{"compound": "HfTi₃Se₈", "space_group": "C2/m, #12", "system": "(001) plane strained biaxially by +1.5%", "method": "DFT-r2SCAN", "maximum first-shell bond length around selenium [Å]": 2.691, "out-of-plane strain ε⊥ for the (001) orientation [%]": -1.034}
{"compound": "C₁₀H₂₄As₂O₄", "space_group": "C2/m, #12", "method": "HSE06+D3(BJ)", "remark": "doubtful: it includes the strain energy of another functional's geometry", "ΔEf [eV per atom]": -0.26}
{"compound": "Li₃BiO₄", "space_group": "I-43m, #217", "system": "at the lattice parameters of Li₃NbO₄", "method": "DFT-r2SCAN", "G_Hill [GPa]": 63.08, "Hill-averaged Young's modulus [GPa]": 163.9, "C11 [GPa]": 196.1, "C12 [GPa]": 105.7, "C44 [GPa]": 78.84}
{"compound": "Ti₄AlPbC₂", "space_group": "P-6m2, #187", "method": "PET-OMat-S (machine-learned potential)", "lowest optical phonon frequency at Γ (imaginary shown as negative) [cm⁻¹]": 64.70}
{"compound": "MgSn₂Se₃", "space_group": "C2/m, #12", "system": "ordered, space group Imm2", "method": "MACE-MPA-0 (machine-learned potential)", "relative energy E_rel (reference: Immm ordering) [meV per atom]": 0.000}
{"compound": "chalcopyrite zinc silicon phosphide", "space_group": "I-42d, #122", "system": "ε_biax = +1.6% in the (001) plane, all other strains zero", "method": "TASK", "calculated E_gap [eV]": 2.01, "experimental value": "unstrained ZnSiP2 (chalcopyrite, I-42d): band gap = 2.17 eV"}
{"compound": "Cs2Ca2PAs", "space_group": "P4mm", "method": "DFT-PBEsol", "bulk elastic modulus [GPa]": 23}
{"compound": "TaSn₃S₂Se₆", "space_group": "P3m1, #156", "system": "at a pressure of 4.5 GPa", "method": "HSE06+D3(BJ)", "DOS within ~0.4 eV of EF [states/eV per atom]": 0.134}
{"compound": "GeTeF₆", "space_group": "R-3, #148", "method": "mTASK", "calculated direct band gap [eV]": 2.197}
{"compound": "Pb2CrWO6", "space_group": "Fm-3m", "system": "-1.6% uniaxial strain along [110]", "method": "DFT-r2SCAN", "DOS within ~0.2 eV of EF [states/eV per atom]": 0.216, "DOS spin polarization near EF [%]": -99.92, "maximum site-projected spin moment [μB]": 2.574, "E_strained − E_unstrained [meV per atom]": 2.159, "longitudinal stress in uniaxial tension (+) or compression (−) [GPa]": -3.360}
{"compound": "KMgIrCl₆", "space_group": "P312, #149", "method": "DD-r²SCANH", "calculated E_gap [eV]": 5.56}
{"compound": "Zr₂SnS₂Se₄", "space_group": "P3m1, #156", "method": "vdW-DF2", "electron band mass [mₑ]": 0.48}
{"compound": "V₂WMn₂", "space_group": "R-3m, #166", "method": "DFT-r2SCAN", "remark": "doubtful: a missing or small moment may come from starting with too little spin, or none", "mass density [g/cc]": 10.45, "average nearest-neighbor distance ⟨dNN⟩ [Å]": 2.521, "a-axis lattice constant [Å]": 4.150, "cell parameter along the c axis [Å]": 12.64, "average Mn-site bond length (8 nearest neighbors) [Å]": 2.539}
{"compound": "CrMoSi₃C₅", "space_group": "R3m, #160", "method": "SCAN+rVV10", "net spin moment [μB/atom]": 0.21}
{"compound": "Li₂MnCl₄", "space_group": "I-42m, #121", "system": "(001) plane strained biaxially by +2.4%", "method": "DFT-HSE06", "net spin moment [μB/atom]": 0.71}
{"compound": "Ba₃NiRu₂Ir₃As₆", "space_group": "F222, #22", "method": "PBEsol+DMFT", "long-time d-shell moment in the paramagnet (maximum over sites) [μB]": 0.144, "max. d-shell μ_inst [μB]": 1.465, "m*/m_band": 1.087}
{"compound": "Sn₃Si₄Ge₇", "space_group": "R3m, #160", "system": "R3m ordering, 14% unlike pairs", "method": "DFT-r2SCAN", "energy measured from that of the R3m ordering with an unlike-pair fraction of 29% [meV per atom]": -0.676}
{"compound": "1T-TiSeS", "space_group": "P3m1, #156", "method": "r²SCAN+rVV10", "mass density [g/cc]": 4.243, "average nearest-neighbor distance ⟨dNN⟩ [Å]": 2.462, "a-axis lattice constant [Å]": 3.476, "cell parameter along the c axis [Å]": 5.942, "average Ti-site bond length (6 nearest neighbors) [Å]": 2.487}
{"compound": "RbSrSb", "space_group": "P6₃/mmc, #194", "method": "DFT-HSE06", "calculated direct band gap [eV]": 1.131, "directionally averaged hole effective mass (harmonic mean) [mₑ]": 0.175}
{"compound": "VMnIrRh", "space_group": "Pmmm", "system": "+3% biaxial strain in the (001) plane", "method": "DFT-r2SCAN", "remark": "doubtful", "mean biaxial stress (tension positive) [GPa]": 7.604}
{"compound": "octafluoronaphthalene (C₁₀F₈)", "system": "+1.6% strain applied along the [010] axis", "method": "rVV10", "maximum first-shell bond length around carbon [Å]": 1.446, "mean ε_trans [%]": -0.741}
{"compound": "CaCrS₂", "space_group": "P4/nmm, #129", "method": "PET-OMat-S (machine-learned potential)", "C11 [GPa]": -68.45, "C12 [GPa]": 193.8, "C13 [GPa]": 30.62, "C33 [GPa]": 77.29, "C44 [GPa]": 5.38}
{"compound": "AlGaSe2", "space_group": "Cm", "method": "DFT (LDA)", "calculated E_gap [eV]": 1.29}
{"compound": "MgPd₅Al₂", "space_group": "I4/mmm, #139", "method": "DFT-PBEsol", "remark": "doubtful: the average over energy may be far from the value at the Fermi level itself, and can even change the other way", "DOS within ~0.2 eV of EF [states/eV per atom]": 0.343}